compound, symmetry, functional, result
GdMg4Cu2Cd, Immm, r2SCAN meta-GGA, density 5.04 g/cm³; cohesive energy 2.58 eV/atom; states at Fermi level 0.487 per eV per atom
Na2ThTeO6, P21, HSE06 hybrid DFT, computed band gap 4.87 eV
HgGaCl4, C2/m, HSE06 hybrid DFT, computed band gap 3.67 eV
Sr2Rh5B4, Fmmm, GGA-PBE, shear modulus 80.6 GPa; Young's modulus 205 GPa
K3MnS4, I-43m, r2SCAN meta-GGA, net moment 0.00 μB per atom
VWF6, R-3, r²SCAN+U, largest atomic moment 2.19 μB; magnetisation 0.54 T; lead of parallel spins over the best other order 7 meV per magnetic atom
L12 Pt3Sn, Pm-3m, GGA-PBE, density 17.46 g/cm³; energy above competing phases -84 meV/atom; cohesive energy 5.32 eV/atom; states at Fermi level 0.33 per eV per atom
YAu2Ge2, I4/mmm, r2SCAN meta-GGA, energy of formation -0.49 eV per atom
BaSrMnO3(OH), P21, r²SCAN+rVV10, energy of formation -2.49 eV per atom
Hf2Ta2O9, P1, HSE06 hybrid DFT, energy of formation -3.23 eV per atom
Sc4N2S3, C2/m, r²SCAN+rVV10, volume 17.3 Å³ per atom
Li3PO2F4, I-42m, HSE06 hybrid DFT, net moment 0.00 μB per atom